DFT (r2SCAN) predicts that K2BaCu4F16 (P422) has a formation energy per atom of -2.23 eV atom⁻¹.